Calculated properties

1. ordered GeSe₀.₇₅Te₀.₂₅ in Pm: LDA (remark: doubtful: it includes the strain energy of another functional's geometry) ΔHf -0.15 eV per atom
2. Hf₂TiWN₄ in P2/m: PBE ΔHf -1.29 eV per atom
3. TiHfCN in P4/mmm: PBE ΔHf -1.37 eV per atom
4. ScZnInO4 in R3m: LDA (remark: doubtful: it includes the strain energy of another functional's geometry) ΔHf -2.52 eV per atom